DFT results

| formula | space group | case | functional | remark | result |
|---|---|---|---|---|---|
| rhombohedral BaPdO3 | No. 148 | cell parameters taken from CaPdO3 | DFT-HSE06 | - | calculated smallest direct gap 2.534 eV |
| triclinic Ba7CaCd2 | No. 1 | - | optB88-vdW | doubtful: it includes the strain energy of another functional's geometry | energy of formation -0.14 eV per atom |
| rhombohedral RbRhO2 | No. 166 | - | rSCAN | - | calculated smallest direct gap 1.981 eV |
| monoclinic ScSbO4 | No. 12 | - | DFT-PBEsol | doubtful | hole mass (harmonic mean over directions) 3.784 m_e |
| Al5PSb4 | I-4 | +1.2% biaxial strain in the (001) plane | DFT-PBEsol | - | energy relative to the unstrained cell 2.037 meV/atom; mean in-plane stress, positive in tension 1.007 GPa |
| TiTa4Mo | C2/m | -0.75% uniaxial strain along [100] | DFT-r2SCAN | - | lattice constant a 10.21 Å; lattice constant b 3.237 Å; lattice constant c 6.637 Å; density 13.82 g/cm³; mean distance to the nearest neighbour 2.773 Å; shortest distance from Mo to its first shell of neighbours 2.722 Å |
| orthorhombic Mn2AlSi | No. 71 | - | optB88-vdW | - | calculated band gap 0.00 eV |
| orthorhombic MgPt5 | No. 65 | -0.75% strain applied along the [100] axis | DFT-r2SCAN | - | volume 15.2 Å³ per atom |
| cubic ScRuCoIn | No. 216 | - | rSCAN | doubtful: it includes the strain energy of another functional's geometry | energy of formation -0.24 eV per atom |
| monoclinic CsAlTe2 | No. 5 | - | DFT-HSE06 | - | calculated smallest direct gap 3.103 eV |
| tetragonal CaRuAl2 | No. 123 | - | PET-OMAD-S (machine-learned potential) | - | volume 17.8 Å³ per atom |
| tetragonal LiHg2BSe4 | No. 82 | - | SOGGA11-X | - | calculated band gap 3.21 eV |
| tetragonal Li2YLuS4 | No. 119 | - | DFT-PBEsol | - | mean electron mass 0.35 electron masses |
| trigonal TlPbGaF6 | No. 143 | - | DFT-PBEsol | doubtful | volume 16.4 Å³ per atom |
| L12 TaIr3 | No. 221 | P = 4 GPa | DFT-r2SCAN | - | density of states within about 0.2 eV of the Fermi level 0.305 states/eV per atom; mean Fermi velocity 6.787 10⁵ m/s |
| FePb2 | I4/mcm | - | LDA (VWN) | - | net moment 0.77 μB per atom |